Calculated properties

We ran r²SCAN+rVV10 on magnesium- and tungsten-codoped HfO<sub>2</sub>, space group Pbcn (No. 60), cation-site fractions 6.25% Mg and 6.25% W (no applied stress, one SQS realization with cell contents Hf<sub>28</sub>Mg<sub>2</sub>W<sub>2</sub>O<sub>64</sub>) and found that its CN_eff(Mg) is 5.9, its mean interatomic distance from Mg to its bonded neighbors is 2.102 Å, its CN_eff(Hf) is 5.7, its mean interatomic distance from Hf to its bonded neighbors is 2.074 Å, its CN_eff(W) is 5.6 and its mean interatomic distance from W to its bonded neighbors is 1.910 Å.